First-principles data

r2SCAN meta-GGA run on Ti12Co14Al33 [P4/mmm] finished: formation energy = -0.5 eV atom⁻¹
r2SCAN meta-GGA run on WPt3 [C2/m] finished: formation energy = -0.3 eV atom⁻¹
r2SCAN meta-GGA run on ScAl4N5 [R3m, rhombohedral] finished: formation energy = -1.6 eV atom⁻¹
r2SCAN meta-GGA run on NaMg2Ta3Re2 [P4/mmm, tetragonal] finished: formation energy = 0.0 eV atom⁻¹
HSE06 hybrid DFT run on CeSc3In4(BO3)8 [R-3, rhombohedral] finished: formation energy = -2.6 eV atom⁻¹
r2SCAN+rVV10 run on Sr5Pt2CuAgSb4Cl2 [P3m1, trigonal] finished: formation energy = -1.2 eV atom⁻¹
r2SCAN meta-GGA run on RbPd2 [Cmcm, orthorhombic] finished: formation energy = 0.0 eV atom⁻¹
r2SCAN meta-GGA run on ZnAl2SnP4 [I-42m, tetragonal] finished: formation energy = -0.5 eV atom⁻¹
r2SCAN+rVV10 run on SrSiO3 [Cmcm] finished: formation energy = -3.3 eV atom⁻¹ [experiment: SrSiO3 (C2/c): formation enthalpy = -371.2 kcal/mol (single crystal, 298 K)]
r2SCAN meta-GGA run on high-temperature clinoenstatite (MgSiO3) [C2/c, monoclinic] finished: formation energy = -3.1 eV atom⁻¹ [experiment: MgSiO3 (enstatite (orthorhombic), Pbca): formation enthalpy = -3.2037 eV/atom (298.15 K)]
HSE06 hybrid DFT run on LiSi3CN3 [Cmc2_1, orthorhombic] finished: formation energy = -0.9 eV atom⁻¹
r2SCAN meta-GGA run on InZr3N2 [P63/mmc] finished: formation energy = -1.4 eV atom⁻¹
r2SCAN+rVV10 run on Hf3Ge2As4 [Pnma, orthorhombic] finished: formation energy = -0.8 eV atom⁻¹
r2SCAN meta-GGA run on Zr3Pb2C2 [R-3m, rhombohedral] finished: formation energy = -0.7 eV atom⁻¹
HSE06 hybrid DFT run on KBiO3 [P-31c, trigonal] finished: formation energy = -1.1 eV atom⁻¹
r2SCAN meta-GGA run on BiAuTe [P2_13, cubic] finished: formation energy = -0.1 eV atom⁻¹
HSE06 hybrid DFT run on LaOSe [I4/mmm, tetragonal] finished: formation energy = -2.7 eV atom⁻¹
HSE06 hybrid DFT run on Sr2AgAlAs2Se [P2/m] finished: formation energy = -1.2 eV atom⁻¹
r2SCAN+rVV10 run on Cs2As6Te [P1, triclinic] finished: formation energy = -0.3 eV atom⁻¹
r2SCAN+rVV10 run on ZnSnClF3 [R3m, rhombohedral] finished: formation energy = -2.2 eV atom⁻¹
r2SCAN+rVV10 run on GdAs23Te12Se24 [Cm, monoclinic] finished: formation energy = -0.2 eV atom⁻¹
r2SCAN meta-GGA run on Ti3Ge2N2 [P6_3/mmc, hexagonal] finished: formation energy = -1.2 eV atom⁻¹
r2SCAN meta-GGA run on CsRbIn2S4 [C2/c] finished: formation energy = -1.2 eV atom⁻¹
r2SCAN+rVV10 run on Y3Be2B4 [P-3m1] finished: formation energy = -0.4 eV atom⁻¹